DFT results

Task: estimate the DFT (LDA) result for Sn2S3Se [Pmc21, #26] (+2% uniaxial strain along [010], other dimensions held).
Answer: theoretical bandgap energy 0.44 eV

Task: estimate the DFT (LDA) result for FePtNi6 [P4/mmm].
Answer: DOS within ~0.2 eV of EF 1.324 states/eV per atom, spin polarization around the Fermi energy -54.40 % and highest spin moment of any atom 2.720 μ_B